Simulation summary

According to DFT-HSE06, O vacancy with added F near the amorphous La2O3/amorphous SiO2 interface (0.5 Å into the amorphous La2O3 from interface 1) (remark: one site in one model; not checked against measurements) has a binding energy (positive if bound) relative to interstitial F 4.8 Å into the amorphous SiO2 (Fermi level at mid-gap of amorphous La2O3) of 3.33 eV.